Simulation summary

According to r2SCAN+rVV10 with HSE06 band edges, hexagonal YSi2 (10-11)/trigonal CaMg2As2 (0001), lattice match 2 (remark: this method failed a lab check: a barrier's change between two metals on one substrate) has an electron injection barrier of 1.18 eV and a hole injection barrier of 0.664 eV. According to r2SCAN with HSE06 band edges, a film of Tm on ZnSe (001) (remark: this method failed a lab check: a barrier's change between two contacts on one III–V crystal; this method failed a lab check: a barrier's change between two nitrides or other such compounds on Si or Ge; 4f levels left out) has an electron injection barrier of 0.293 eV and a hole injection barrier of 2.00 eV. According to r2SCAN+rVV10 with HSE06 band edges, orthorhombic Hf3AlN (021)/tetragonal BaS3 (100), lattice match 2 (remark: this method failed a lab check: a barrier's change between two metals on one substrate) has an electron injection barrier of 1.51 eV and a hole injection barrier of 0.937 eV. At the r2SCAN with HSE06 band edges level, a film of Sb on ZnSe (110) (remark: this method failed a lab check: a barrier's change between two contacts on one III–V crystal; this method failed a lab check: a barrier's change between two nitrides or other such compounds on Si or Ge) shows an electron injection barrier of 1.01 eV and a hole injection barrier of 1.28 eV. As measured, Sb on ZnSe has a Schottky barrier for electrons of 1.34 eV (300 K, n-type, highest reported value). At the r2SCAN with HSE06 band edges level, Au on CdSe(10-10) (remark: this method failed a lab check: a barrier's change between two contacts on one III–V crystal; this method failed a lab check: a barrier's change between two nitrides or other such compounds on Si or Ge) shows an electron injection barrier of 0.412 eV and a hole injection barrier of 1.00 eV. When Au on CdSe is measured, the Schottky barrier for electrons is 0.49 eV (300 K). At the r2SCAN+rVV10 with HSE06 band edges level, cubic Ni3Ge (110)/monoclinic YTaO4 (001) (remark: this method failed a lab check: a barrier's change between two metals on one substrate) shows an electron injection barrier of 1.43 eV and a hole injection barrier of 4.20 eV. According to r2SCAN+rVV10 with HSE06 band edges, trigonal NiTe2 (0001)/cubic OsSi (100) (remark: this method failed a lab check: a barrier's change between two metals on one substrate) has an electron injection barrier of 0.703 eV and a hole injection barrier of 0.0916 eV. According to r2SCAN with HSE06 band edges, a film of HfSi on InGaAs2 (001) (remark: this method failed a lab check: a barrier's change between two contacts on one III–V crystal; this method failed a lab check: a barrier's change between two nitrides or other such compounds on Si or Ge) has an electron injection barrier of -0.0636 eV and a hole injection barrier of 0.583 eV.